amorphous SiO2 with 4.1 OH/nm², reaction O-H* + MoO2Cl2 → O-MoO2Cl* + HCl at a full inhibitor layer of (diethylamino)trimethylsilane (bound by SiMe3(NEt2) + H* → SiC3H9* + C4H11N; 2.8 per nm²), 1.45 nm² cell, gas at 10 Pa | transition-state theory on HSE06-D3(BJ)//r2SCAN+rVV10 (remark: not checked against measurements; one patch of a glass that a learned potential made; the slab has a lower form; with estimated vibrations) | Arrhenius activation energy of the reaction from the adsorbed state at 400 °C: 1.18 eV | log10 of the rate constant from the adsorbed state in s⁻¹ at 400 °C: 2.6 | decadic logarithm of the reverse reaction rate constant, k in s⁻¹, at 400 °C: 7.5 | log10 γ (γ = reaction probability per collision) at 400 °C: -10.3